Calculated properties

rhombohedral perovskite lanthanum aluminate, substitutional W impurity at the Al site
functional: DFT-r2SCAN
closest tungsten–oxygen distance, charge state +3: 1.90 Å
displacement of W from the lattice site in charge state +3: 0.00 Å
closest tungsten–oxygen distance, charge state +2: 1.93 Å
displacement of W from the lattice site in charge state +2: 0.00 Å
closest tungsten–oxygen distance, charge state +1: 1.98 Å
displacement of W from the lattice site in charge state +1: 0.00 Å